Computed values

## Y6AsS5 in C2/m
vdW-DF2 results
N(E) within ~0.4 eV of E_F: 0.425 states/eV per atom

## ordered Hf0.25Zr0.75P in #221, neutral interstitial C (C_i), 32-atom supercell
TASK results
N(E) within ~0.4 eV of E_F: 0.384 states/eV per atom

## Y5RhAu4 in #123
PBEsol results
N(E) within ~0.4 eV of E_F: 0.676 states/eV per atom

## Ba2Pt6GaAs in R-3m, neutral Ga interstitial, 30-atom cell
HSE06 results
N(E) within ~0.4 eV of E_F: 0.271 states/eV per atom

## Pt2Te3 in R-3m
LDA results
N(E) within ~0.4 eV of E_F: 0.336 states/eV per atom

## Hf2Ti3Rh in #166, neutral Ti monovacancy (V_Ti), 24-atom supercell
HSE06 results
N(E) within ~0.4 eV of E_F: 0.940 states/eV per atom

## beta-Ti3Au in #223
BLYP results
N(E) within ~0.4 eV of E_F: 1.146 states/eV per atom

## Au2SnBi2 in #2, Au-site Hg (Hg_Au) (7-fold site), 1/12 substitution
LDA results
N(E) within ~0.4 eV of E_F: 0.450 states/eV per atom

## Sn2Si5C in #6, neutral Si antisite on the C site (Si_C), 32-atom supercell
HSE06 results
N(E) within ~0.4 eV of E_F: 0.137 states/eV per atom

## Ba2UCoO6 in #225
r2SCAN results
remark: doubtful
N(E) within ~0.4 eV of E_F: 0.454 states/eV per atom
DOS spin polarization near E_F: -77.56 %

## Ca4AlSn3 in C2/c, Zr substituting for Ca, 1 in 16
HSE12 results
N(E) within ~0.4 eV of E_F: 0.229 states/eV per atom

## CaNi3CuB in #191
PBEsol results
N(E) within ~0.4 eV of E_F: 0.377 states/eV per atom

## YRuAl11 in #2, neutral Al monovacancy (V_Al) (next to 10 Al), 26-atom supercell
PBEsol results
N(E) within ~0.4 eV of E_F: 0.377 states/eV per atom

## Sr2PdPt3Sb4 in P-4m2
HSE06 results
N(E) within ~0.4 eV of E_F: 0.398 states/eV per atom

## V3Cr4 in R-3, Ti substituting for Cr (next to 8 Cr), 1 in 16
r2SCAN results
N(E) within ~0.4 eV of E_F: 1.013 states/eV per atom

## YTaN2 in #62, Y-site Ti (Ti_Y), 1/8 substitution
HSE03 results
N(E) within ~0.4 eV of E_F: 0.182 states/eV per atom

## SrRh2B2N in #139, Sr-site K (K_Sr), 1/5 substitution
v2-sregTM results
N(E) within ~0.4 eV of E_F: 0.331 states/eV per atom

## Cs2AgPbCl6 in #87, neutral Ag antisite on the Cl site (Ag_Cl), 40-atom supercell
r²SCAN+rVV10 results
N(E) within ~0.4 eV of E_F: 0.144 states/eV per atom

## V2Co in #140
HSE06 results
N(E) within ~0.4 eV of E_F: 0.708 states/eV per atom

## Cr6AlP in #200, P-site Bi (Bi_P), 1/4 substitution
LDA results
N(E) within ~0.4 eV of E_F: 0.747 states/eV per atom

## ordered Ba0.5Ca0.5N2 in #5, neutral Ca monovacancy (V_Ca), 24-atom supercell
OFR2 results
N(E) within ~0.4 eV of E_F: 0.476 states/eV per atom

## Sc3Te4 in Cmmm, neutral Te vacancy (4-fold site), 28-atom cell
PBEsol results
N(E) within ~0.4 eV of E_F: 0.546 states/eV per atom

## ZrNbW4Cr2N4 in #107
r2SCAN results
N(E) within ~0.4 eV of E_F: 0.340 states/eV per atom
excess enthalpy over a mechanical mixture of P4mm NbW2CrN2 and P4mm ZrW2CrN2: 0.599 meV/atom

## Y2PtSi in #38, neutral Si monovacancy (V_Si), 24-atom supercell
HISS results
N(E) within ~0.4 eV of E_F: 0.365 states/eV per atom